Computed values

* Ba3W2O9 (R-3c), n-type conduction: HSE06+SOC highest power factor over relaxation time (300 K) 10 ×10¹⁰ W/(m K² s), highest power factor over relaxation time (600 K) 10 ×10¹⁰ W/(m K² s), highest power factor over relaxation time (900 K) 9.4 ×10¹⁰ W/(m K² s)
* BiScO4 (Cmmm), holes: r2SCAN+SOC (remark: The undoped crystal's own electrons and holes change the coefficient by 10 μV/K or more up to 10¹⁹ per cm³ at 900 K, and the second set's often at heavier doping and lower temperature too. Those values, of which some even have their sign reversed, hang on the gap, and on giving electrons and holes the same relaxation time. r2SCAN usually makes a gap too narrow. HSE06 gives these bands a gap of 1.80 eV) Seebeck coefficient at 300 K (doping 1e+18 per cm³) 564 μV/K, Seebeck coefficient at 300 K (doping 1e+19 per cm³) 367 μV/K, Seebeck coefficient at 300 K (doping 1e+20 per cm³) 181 μV/K, Seebeck coefficient at 300 K (doping 1e+21 per cm³) 55 μV/K
* AgAsS (Pnma), n-type conduction: HSE06+SOC highest power factor over relaxation time (300 K) 14 ×10¹⁰ W/(m K² s), highest power factor over relaxation time (600 K) 38 ×10¹⁰ W/(m K² s), highest power factor over relaxation time (900 K) 59 ×10¹⁰ W/(m K² s)
* S phase (MgCuAl2): r²SCAN electron phonon coupling lambda 0.26, three lowest branches share of lambda 20 %, superconducting temperature 0.00 K, superconducting temperature anisotropic 0.00 K, Sommerfeld coefficient with phonon enhancement 3.1 mJ/(K² mol of formula units), states of both spins at Fermi level 0.26 per eV per atom
* dizinc stannate (Cmmm): r²SCAN highest phonon frequency 733 cm-1, highest longitudinal phonon frequency at gamma 733 cm-1, mean phonon frequency 340 cm-1, Debye temperature of the mean phonon frequency 652 K, widest phonon gap 15 cm-1, zero point energy 63.2 meV/atom
* BaCa(CO3)2 (P21/m): r²SCAN electron Frohlich coupling 6.03, hole Frohlich coupling 8.32, mean longitudinal polar phonon 46 meV
* ordered MgTe0.5S0.5 (P3m1): r2SCAN+rVV10 and r2SCAN mean longitudinal polar phonon 43 meV
* BiScS3 (P21/m), at 600 K: r2SCAN+rVV10 cubic forces at classical thermal displacements percent of harmonic 27, four phonon percent of heat carrying phonons scattering 15, tunnelling percent of conductivity 17
* Ba3SrSn2O6 (P-3m1), holes: r2SCAN+SOC Seebeck coefficient at 600 K (doping 1e+18 per cm³) 603 μV/K, Seebeck coefficient at 600 K (doping 1e+19 per cm³) 405 μV/K, Seebeck coefficient at 600 K (doping 1e+20 per cm³) 219 μV/K, Seebeck coefficient at 600 K (doping 1e+21 per cm³) 86 μV/K
* Tl2BeBr4 (P21/m): r2SCAN+rVV10 rms displacement at 298 K (Tl, a) 0.189 Å, rms displacement at 298 K (Tl, b) 0.224 Å, rms displacement at 298 K (Tl, c) 0.173 Å, rms displacement at 298 K (Be, a) 0.159 Å, rms displacement at 298 K (Be, b) 0.156 Å, rms displacement at 298 K (Be, c) 0.150 Å
* CoGa3 (P42/mnm): r²SCAN phonon energy below which half of the resistivity at 77 K lies 8.1 meV
* Sr6ZrO8 (Fm-3m): r²SCAN static permittivity 14
* alpha-dimagnesium silicate: r²SCAN highest polar longitudinal frequency 1076 cm-1
* barium monosilicide (Cmcm): r²SCAN resistivity at 300 K (a) 130 μΩ cm, resistivity at 300 K (b) 160 μΩ cm, resistivity at 300 K (c) 34 μΩ cm
* lithium ferrophosphate (Cmcm), at 300 K: r2SCAN+U frequency below which heat is carried in 100 nm grains (50%) 107 cm-1, frequency below which heat is carried in 100 nm grains (90%) 225 cm-1
* Ag4TiTe4 (I-42m): r2SCAN and r2SCAN+rVV10 electronic permittivity 9.52, ionic permittivity 1.18, refractive index 3.08, birefringence 0.030, reflectance below the gap 0.260, electronic polarisability 45.7 Å³ per formula unit
* Cu2HgSnTe3Se (Cm), at 300 K: r2SCAN+rVV10 lattice thermal conductivity within one 100 nm grain (a) 1.4 W/(m K), lattice thermal conductivity within one 100 nm grain (b) 1.3 W/(m K), lattice thermal conductivity within one 100 nm grain (c) 1.0 W/(m K)
* V4Co5Sb5 (I-4), at 600 K: r²SCAN lattice thermal conductivity (a) 5.7 W/(m K), lattice thermal conductivity (b) 5.7 W/(m K), lattice thermal conductivity (c) 6.5 W/(m K)
* ZnIn3AsTe4 (P1): r2SCAN+rVV10 and r2SCAN strongest Raman line 90 cm-1, strongest Raman line percent of area 44, strongest Raman line efficiency 13000 ×10⁻⁹ per cm per sr, total Raman efficiency 30000 ×10⁻⁹ per cm per sr, mean electronic permittivity 9.39
* MnTa2S6 (C2/m), at 300 K: r2SCAN+rVV10 median speed (heat carriers along the best direction) 2.7 km/s, median lifetime (heat carriers along the best direction) 25 ps
* Sr3Cu2Sc2O5S2 (I4/mmm), holes: HSE06+SOC highest power factor over relaxation time (300 K) 11 ×10¹⁰ W/(m K² s), highest power factor over relaxation time (600 K) 21 ×10¹⁰ W/(m K² s), highest power factor over relaxation time (900 K) 29 ×10¹⁰ W/(m K² s)
* La2TeF4 (R-3m), at 600 K: r²SCAN lattice thermal conductivity within one 100 nm grain (a) 1.5 W/(m K), lattice thermal conductivity within one 100 nm grain (b) 1.5 W/(m K), lattice thermal conductivity within one 100 nm grain (c) 1.1 W/(m K)
* tau-manganese aluminum: r²SCAN percent change of axes for 1 percent of volume (a) 0.24, percent change of axes for 1 percent of volume (c) 0.52
* trimagnesium dinitride (R-3c), holes: HSE06+SOC Seebeck coefficient at 600 K (doping 1e+18 per cm³) 697 μV/K, Seebeck coefficient at 600 K (doping 1e+19 per cm³) 500 μV/K, Seebeck coefficient at 600 K (doping 1e+20 per cm³) 309 μV/K, Seebeck coefficient at 600 K (doping 1e+21 per cm³) 158 μV/K